Computed values

Formula & Symmetry & Case & Method & Result \\
\hline
TiZrVTe$_6$ & Cm & biaxially strained by -0.8% in the (001) plane & MS-PBEl & D(E) averaged from about 0.2 eV below to about 0.2 eV above E$_F$ 0.326 states/eV per atom; spin polarisation in the vicinity of the Fermi level 31.58 %; largest on-site spin moment 1.777 μB \\
D022 NbAl3 & I4/mmm & - & HSE06 & D(E) averaged from about 0.2 eV below to about 0.2 eV above E$_F$ 0.072 states/eV per atom \\
Hf$_5$MoCo$_4$ & P4/mmm & shear strain of +3% between the [100] and [001] directions & v2-sregTM & D(E) averaged from about 0.2 eV below to about 0.2 eV above E$_F$ 0.660 states/eV per atom; spin polarisation in the vicinity of the Fermi level 35.55 %; largest on-site spin moment 1.214 μB \\
IrAl2 & Fm-3m & -1% uniaxial strain along [111] & PBEsol & D(E) averaged from about 0.2 eV below to about 0.2 eV above E$_F$ 0.421 states/eV per atom; mean Fermi speed 8.428 10⁵ m/s; ΔE vs. the undeformed cell 0.741 meV atom⁻¹; tension-positive uniaxial stress -1.356 GPa \\
Mn$_5$Fe$_2$Pt$_3$ & P4/mmm & - & WC & D(E) averaged from about 0.2 eV below to about 0.2 eV above E$_F$ 0.726 states/eV per atom; spin polarisation in the vicinity of the Fermi level 37.76 %; largest on-site spin moment 3.797 μB \\
Cr$_2$TiTa$_2$C$_5$ & R3m & - & rMS-RPBEl & D(E) averaged from about 0.2 eV below to about 0.2 eV above E$_F$ 0.337 states/eV per atom; spin polarisation in the vicinity of the Fermi level 29.75 %; largest on-site spin moment 2.291 μB \\
Fe$_3$PtNi$_4$ & C2/m & biaxially strained by -1.5% in the (010) plane & r²SCAN & D(E) averaged from about 0.2 eV below to about 0.2 eV above E$_F$ 0.506 states/eV per atom; spin polarisation in the vicinity of the Fermi level -45.40 %; largest on-site spin moment 3.030 μB \\
Fe$_5$Si & P$\bar{6}$2m & biaxially strained by +1% in the (0001) plane & BLYP & D(E) averaged from about 0.2 eV below to about 0.2 eV above E$_F$ 1.227 states/eV per atom; spin polarisation in the vicinity of the Fermi level -54.34 %; largest on-site spin moment 2.412 μB \\